Calculated properties

Within GGA-PBEsol, Ga1 Ir1 Si1 in F-43m is found to have a total magnetic moment per atom of 0.00 μB per atom.
Within optB86b-vdW, Hg2 Mg1 Se3 in P3m1 is found to have a total magnetic moment per atom of 0.00 μB per atom.
Within r²SCAN, B1 C2 N1 in R3m is found to have a total magnetic moment per atom of 0.00 μB per atom.
Within GGA-PBE, Hf2 Ru3 Si1 in P63/mmc is found to have a total magnetic moment per atom of 0.00 μB per atom.
SrBeSiO4 in R3 was studied in r²SCAN, where its total magnetic moment per atom equals 0.00 μB per atom.
H4 I2 N1 Na1 in P-42m was studied in r²SCAN+rVV10, where its total magnetic moment per atom equals 0.00 μB per atom.
In1 Ni3 Pb1 S2 in R-3m was studied in r²SCAN, where its total magnetic moment per atom equals 0.12 μB per atom.
Within r²SCAN, Be2 P2 Sc1 in P-3m1 is found to have a total magnetic moment per atom of 0.00 μB per atom.
Cl3 Hg1 Sn1 in C2/m was studied in r²SCAN+rVV10, where its total magnetic moment per atom equals 0.00 μB per atom.
Bi1 Nb3 in Pm-3n was studied in r²SCAN, where its total magnetic moment per atom equals 0.00 μB per atom.
H1 O3 Sc1 Sr2 in I4mm was studied in r²SCAN, where its total magnetic moment per atom equals 0.00 μB per atom.
Within r²SCAN, Ag1 Hg1 Pb4 in I422 is found to have a total magnetic moment per atom of 0.00 μB per atom.